According to PET-MAD-S 1.6 (machine-learned potential), triclinic Ta2Mo4C5 [P1, No. 1] has a S-wave velocity of the polycrystalline material of 3.275 km/s and a Debye temperature ΘD from the average sound velocity of 479.3 K.

According to r2SCAN+D3(BJ), a (11-20)-oriented rhombohedral NaCd4As3 surface [R-3m, No. 166] (11.1 Å slab) has a work function φ of 4.6 eV.